First-principles data

| Formula | Space group | Theory | AFQMC cohesive energy [eV/atom] | Correlation fraction of the cohesive energy (E_coh^corr/E_coh) [%] |
|---|---|---|---|---|
| P4RuSi4 | P1, triclinic | AFQMC on cohesion (with the RPA's size correction) | 4.84 | 54 |
| AuBaO2 | C2/m, monoclinic | AFQMC on cohesion (with the RPA's size correction) | 4.33 | 52.7 |